First-principles data

Compound; Space group; Functional; Spin moment of Gd [μB]
orthorhombic barium gadolinium indium telluride (Ba2GdInTe5); No. 36; LAK; 7.04